| Compound | Space group | Method | Remark | Calculated VBM–CBM gap [eV] |
|---|---|---|---|---|
| ErWB<sub>4</sub> | Pbam, no. 55 | GW (G₀W₀@HSE06) | 4f levels left out | 0.5 |